First-principles data

Formula & Symmetry & Case & Method & Result \\
\hline
Ca7Ag16ZnSe16 & C2 & - & r2SCANh & mean atomic volume 23 Å³/atom \\
Al2BaTe4 & P4/nbm & - & HSE06 & computed min. direct gap 2.33 eV; computed E_gap with SO coupling 2.06 eV \\
Ir2Ti2Sm & I4/mmm & - & r2SCAN & K0 153 GPa \\
In2Y4O & P2_1/m & - & r2SCAN+rVV10 & mean atomic volume 26 Å³/atom \\
IrCoV6 & Pm-3 & - & r2SCAN & magnetic moment per atom 0.0 μ_B/atom \\
Ir2MoTi3 & P-3m1 & (11-21) surface plane & r2SCAN & γ_surf 3.0 J/m² \\
Zn11Ba & I4_1/amd & (112) surface plane & r2SCAN & γ_surf 1.1 J/m² \\
α-magnesium metal & - & - & r2SCAN & average energy of a set of vacancies 0.96 eV \\
AlInN2 & Pna2_1 & hydrogen interstitial & the study of a defect (r2SCAN, against HSE06's band edges) & formation energy of the defect with the Fermi level at mid-gap, under growth conditions that favour it 0.83 eV \\
NiMnSc2O6 & P21/c & start: r²SCAN & DFT (r2SCAN) & band gap of the r2SCAN starting point for G0W0 1.83 eV \\
Mg15PdHf8O32 & P1 & - & r2SCAN & formation energy from the elements -3.1 eV/atom \\
Ni2ZrCaAs2 & P-3m1 & - & r2SCAN & weighted surface energy γ̄ (Wulff shape) 1.252 J/m²; fraction of the Wulff shape covered by the predominant {hkl} family 33 %; particle flatness (Wulff model) 1.07; Wulff shape elongation 1; equilibrium morphology sphericity 0.97; formation energy of a 5 nm nanoparticle -0.798 eV/atom \\